Computed values

Cd5SSe4 (R3m) by DFT (LDA) -> conduction-band effective mass 0.06 m_e
Fr2K2OBr2 (I4/mmm) by rSCAN -> calculated bandgap energy 1.38 eV
WPt4Al3 (P4/mmm) by PET-OMat-S (machine-learned potential) -> volume per atom 14.9 A^3/atom
AuAg (Pmma) by PBEsol+D3(BJ) -> volume per atom 16.1 A^3/atom
Sn2TiSe4Te2 (C2/m) by HSE06+D3(BJ) -> density of states within about 0.2 eV of the Fermi energy 0.248 states/eV per atom
Sn2WS5Se (P3m1) by RPA@r²SCAN -> E_f -0.50 eV per atom
Ti8CuAgZn2 (I4/mmm) by WC (remark: doubtful: it includes the strain energy of another functional's geometry) -> enthalpy of mixing ΔH_mix from the P4/mmm end members Ti4AgZn and Ti4CuZn 11.90 meV/atom
KAuC2 (P42/mmc), -1.2% biaxial strain in the (001) plane by DFT-r2SCAN -> unit cell dimension a 5.089 Å, c-axis lattice parameter 7.504 Å, density 4.444 g/cc, mean NN distance 1.903 Å, minimum distance from C to its nearest neighbors 1.231 Å, maximum first-shell bond length around carbon 1.231 Å
Rb2CdF2I2 (I4/mmm), -0.5% (001) biaxial strain by SOGGA (remark: without LO-TO splitting) -> maximum zone-center phonon frequency (no LO-TO splitting) 228 1/cm
SrGe2BrCl5 (Cm) by DFT (LDA) (remark: doubtful) -> hole eff. mass (directional harmonic avg.) 1.668 m_e
BeZn3S4 (P-43m) by DFT-PBEsol -> static k value 8.6
BaSrSn (F-43m) by AM05 -> E_f -0.54 eV per atom
NbMoSeTe3 (P3m1), -1.5% (0001) biaxial strain by r²SCAN+rVV10 (remark: doubtful: two programs disagree under rVV10) -> magnetic moment per atom 0.14 μB per atom
Ni5Sb (Cmmm) by PET-OMat-S (machine-learned potential) -> softest optical mode frequency at q = 0 (negative if unstable) 132.5 1/cm
In2Al5P7 (R3m) by GAM -> conduction-band effective mass 0.40 m_e
RbPtO6I (P312), -1.6% (11-20) biaxial strain by DFT-r2SCAN -> strain energy 2.564 meV/atom, mean biaxial stress (tension positive) -1.562 GPa
YAuS2 (P2/m) by DFT-PBEsol -> calculated bandgap energy 0.76 eV
AlMo7 (P4/mmm) by PET-OMat-S (machine-learned potential) (remark: without LO-TO splitting) -> maximum zone-center phonon frequency (no LO-TO splitting) 316 1/cm
MgCd5Zn4Sn2 (I4/mmm) by HISS -> volume per atom 20.6 A^3/atom
Co2GaAl (Fm-3m) by TPSS -> density of states within about 0.2 eV of the Fermi energy 0.563 states/eV per atom, average Fermi velocity 2.766 10⁵ m/s
TiCu2Ga (P4/mmm) by TM -> E_f -0.19 eV per atom
K3NaN4I2 (Cm) by DFT-HSE06 -> E_f -0.56 eV per atom
P2S (P2_1/m) by r²SCAN+D3(BJ) -> hole eff. mass (directional harmonic avg.) 0.241 m_e
Al3PSb2 (I-4m2), -0.5% (110) biaxial strain by PET-OMAD-S+D3(BJ) (machine-learned potential) -> strain energy 0.347 meV/atom, mean biaxial stress (tension positive) -0.438 GPa